Simulation summary

C13H10CrO5 (P-1); r2SCAN+SOC; band gap Eg including spin-orbit coupling (r2SCAN) 2.37 eV
Ca1 Cl2 Cs1 H1 (P4/mmm); r2SCAN+rVV10; principal EFG component Vzz at the Cs site 1.27 ×10²¹ V/m²; Cs quadrupolar asymmetry parameter ηQ 0.00; absolute value of the nuclear quadrupole coupling constant of cesium 0.106 MHz; Cs NQR frequency ν_NQR (highest line) 0.023 MHz; principal EFG component Vzz at the Ca site -3.30 ×10²¹ V/m²; Ca quadrupolar asymmetry parameter ηQ 0.00
Cs2 K1 O7 Rb1 V2 (C2/m); r2SCAN shifted to the HSE06 gap; optical absorption edge at 1 μm⁻¹ (direct transitions only) 5.24 eV; calculated energy difference ΔE (absorption onset minus band gap) 0.16 eV; optical absorption edge at 10 μm⁻¹ (direct transitions only) 5.27 eV; α_dir(589 nm) 0.00 per μm; ideal solar cell efficiency for a 0.5 μm thick absorber with direct absorption only 0.0 %
ordered Pt2Ge0.5Si0.5 (P4/mmm); r²SCAN; 400–700 nm absorption cross section per volume of a sphere in water in the small-particle limit 20 μm²/μm³; 700–1350 nm absorption cross section per volume of a sphere in water in the small-particle limit 4.7 μm²/μm³
scandium sulfide Sc3S2 (R-3c); r²SCAN; imaginary part of the interband dielectric function at 0.5 eV 29; imaginary part of the interband dielectric function at 0.75 eV 30; imaginary part of the interband dielectric function at 1 eV 27; imaginary part of the interband dielectric function at 1.25 eV 17; imaginary part of the interband dielectric function at 1.5 eV 20; imaginary part of the interband dielectric function at 2 eV 9.9
intermetallic Hf3Zn2Al3 (Cmcm); r²SCAN; resistivity × MFP, worst axis 27.3 ×10⁻¹⁶ Ω m²
tungsten chromium silicide WCrSi2 (P4mm); r²SCAN; W-5d N(EF) per eV per W atom 0.33; Cr-3d N(EF) per eV per Cr atom 0.56; Si-3p N(EF) per eV per Si atom 0.068
iridium niobium sulfide IrNb3S8 (C2/c); r2SCAN+rVV10; mean Ir Bader volume 15.2 Å3; mean Nb Bader volume 11.9 Å3; mean S Bader volume 22.6 Å3
Cd2GeSiAs4 (I-4); r2SCAN+rVV10; K/G 2.07; speed of sound (longitudinal) 4.55 km/s; transverse wave speed cT 2.47 km/s; average speed of sound 2.75 km/s; Debye temperature θD 283 K; glass limit of κ_lat 0.63 W/(m·K)
K2SrBe2Cl8 (R-3m); r2SCAN shifted to the HSE06 gap; optical absorption edge at 1 μm⁻¹ (direct transitions only) 6.61 eV; calculated energy difference ΔE (absorption onset minus band gap) 0.14 eV; optical absorption edge at 10 μm⁻¹ (direct transitions only) 7.68 eV; α_dir(589 nm) 0.00 per μm; ideal solar cell efficiency for a 0.5 μm thick absorber with direct absorption only 0.0 %
cesium nickel vanadium fluoride Cs2Ni3VF12 (R-3m); r2SCAN+U; site-projected magnetic moment of V 0.81 μ_B
intermetallic V2CrRu (Fm-3m); r²SCAN; μ0M 0.002 T; spin polarization ratio at the Fermi level 63 %
CrMn5Ru2 (C2); r²SCAN; atomic volume 13.7 A^3/atom
intermetallic PdAu (C2/m); r²SCAN; imaginary part of the interband dielectric function at 0.5 eV 45; imaginary part of the interband dielectric function at 0.75 eV 39; imaginary part of the interband dielectric function at 1 eV 37; imaginary part of the interband dielectric function at 1.25 eV 31; imaginary part of the interband dielectric function at 1.5 eV 24; imaginary part of the interband dielectric function at 2 eV 17
intermetallic V5Cr4Mn (P4/mmm); r²SCAN (remark: metallic, and in good metals electrons carry most of the heat); K/G 1.91; speed of sound (longitudinal) 5.60 km/s; transverse wave speed cT 3.11 km/s; average speed of sound 3.46 km/s; Debye temperature θD 441 K; glass limit of κ_lat 1.2 W/(m·K)
intermetallic Sr2CaCu9 (R-3m); r²SCAN; imaginary part of the interband dielectric function at 3 eV 7.1; imaginary part of the interband dielectric function at 5 eV 5.4